First-principles data

| compound | case | theory | remark | log10 of the lowest-barrier hop's rate per second (charge 0, from two H on metals to one H on metal and a hydroxyl, at 100 °C) | log10 of the lowest-barrier hop's rate per second (charge 0, from two H on metals to one H on metal and a hydroxyl, at 250 °C) | log10 of the lowest-barrier hop's rate per second (charge 0, from two H on metals to one H on metal and a hydroxyl, at 400 °C) |
|---|---|---|---|---|---|---|
| two hydrogen atoms substituting for one oxygen atom in a low-density amorphous InGaZnO4 model (5.53 g/cm³) | site-averaged | HSE06 + transition-state theory with r²SCAN prefactors | a learned potential made the glass; not checked against measurements | -7.2 | -1.4 | 1.9 |